Within vdW-DF-cx, CdO (space group Fm-3m) (remark: doubtful) is found to have a DOS within ~0.2 eV of E$_F$ of 0.042 states/eV per atom.
Ag2In2IClBr2 (space group P4mm) was studied in PET-OMat-S (machine-learned potential) (remark: without LO-TO splitting), where its highest Γ-point phonon frequency equals 139 cm-1.
Within DFT (PBEsol), Heusler MnNi$_2$Ge is found to have an incompressibility of 186 GPa.
Within PBE+U, Rb$_4$Cu$_3$VF$_{12}$ (space group No. 139) is found to have an E$_{form}$ of -2.58 eV per atom.
Within HSE06 hybrid DFT, alpha-GeS is found to have a calculated energy band gap of 1.65 eV. Measurements on GeS (Pnma) find a band gap of 1.6 eV.
A nanosheet of AlSe (uniaxially strained by +1.5% along a shortest lattice vector) was studied in HSE06@PBE, where its calculated energy band gap equals 2.24 eV.
CuSbBr4 (space group P2/m) was studied in DFT-LDA, where its calculated energy band gap equals 0.74 eV.
Within r2SCAN meta-GGA, PdPt$_2$Co$_3$O$_6$ (space group No. 12) (under an applied pressure of 4 GPa) is found to have a DOS within ~0.4 eV of E$_F$ of 0.192 states/eV per atom.
Within DFT (PBE), YAlTaNbO$_8$ (space group No. 3) is found to have a V/N of 11.8 Å³/atom.
Within DFT (PBE), HfSnS$_4$ (space group No. 74) ((010) biaxial strain, ε = -1.5%) is found to have a first-shell Sn bond distance (max.) of 2.637 Å and an out-of-plane strain ε$_⊥$ for the (010) orientation of 0.821 %.
SnF$_2$Br$_2$ (space group No. 65) ((010) biaxial strain, ε = -2.4%) was studied in r2SCAN+D3(BJ), where its min. optical phonon freq. at Γ (imag. as negative) equals 46.72 cm-1.
RhCo (space group Fd-3m) was studied in DFT-LDA, where its V/N equals 11.9 Å³/atom.
Within DFT (PBE), monoclinic CsHSO4 (-1.5% biaxial strain in the (100) plane) is found to have a first-shell O bond distance (max.) of 1.547 Å and an out-of-plane strain ε$_⊥$ for the (100) orientation of 1.510 %.
Within DFT (PBEsol), YScInN$_3$ (space group No. 107) (remark: without LO-TO splitting) is found to have a highest Γ-point phonon frequency of 577 cm-1.
Within rVV10, SnGeTe2 (space group Pmn21) (-1.5% biaxial strain in the (010) plane) (remark: doubtful) is found to have a DOS within ~0.2 eV of E$_F$ of 0.045 states/eV per atom.
Co$_2$Fe$_3$ (space group No. 166) was studied in DFT (PBE), where its V/N equals 11.5 Å³/atom.